First-principles data

Calculations on RhIrO4 [Cmmm, No. 65] with r²SCAN yield a calculated bandgap of 0.00 eV.
With SevenNet-0+D3(BJ) (machine-learned potential), we obtain for ordered Ge0.5Si0.5O2 [P21/c, No. 14] a mean atomic volume of 8.7 Å^3/atom.
With GGA-PBEsol, we obtain for the V(Al)[0] defect (site 4 of 4) in Ti2WAl9 [P4/mmm, No. 123] (24-atom simulation cell) a near-Fermi-level density of states (DOS, window half-width ≈ 0.4 eV) of 0.593 states/eV per atom.
With HSE06@PBE, we obtain for the (11-20) surface plane of ordered Sn0.5Ge0.5S0.5Te0.5 [R3m, No. 160] (thickness t = 8.3 Å) an ionization potential (IP) of 4.85 eV.
With WC, we obtain for PtNiGe2 [Pmn21, No. 31] (remark: doubtful: it includes the strain energy of another functional's geometry) a ΔHf of -0.42 eV atom⁻¹.
With PBE+D3(BJ), we obtain for a two-dimensional crystal of 1T-hafnium disulfide (3L) a reciprocal of the direction-averaged inverse hole effective mass of 0.278 m0.
With LDA, we obtain for the (11-20) surface plane of TiCu [P-6m2, No. 187] (thickness t = 7.9 Å) a calculated bandgap of 0.00 eV.
Calculations on the (010) surface plane of ordered Hg0.6Zn0.4Se0.2Te0.8 [Cm, No. 8] (thickness t = 6.7 Å) with GGA-PBE yield an avg. NN distance rNN of 2.645 Å, a vertical distance between the film's topmost and bottommost nuclei of 5.086 Å and a shortest interatomic distance d_min of 2.433 Å.
Calculations on the V(Si)[0] defect in ordered Ge0.75Si0.25 [C2/m, No. 12] ((11-20) biaxial strain ε = +1%, 32-atom cell, Si-rich limit) with LDA (remark: doubtful) yield a defect formation enthalpy ΔHf of 2.25 eV.
With GGA-PBEsol, we obtain for the (10-10) surface plane of 2H-aluminum nitride (thickness t = 13.5 Å) a surface energy σ of 2.32 J/m².
With GGA-PBEsol, we obtain for the (11-20) surface plane of PbCdSnTe3 [P3m1, No. 156] (thickness t = 6.6 Å) (remark: doubtful: the cell's symmetry or starting geometry may have kept it from a lower structure) a surface energy σ of 0.41 J/m².
With GGA-PBEsol, we obtain for CoNiSi4 [Pmmn, No. 59] a lattice parameter along the a axis of 3.766 Å, a b of 5.341 Å and a unit-cell edge length c of 7.545 Å.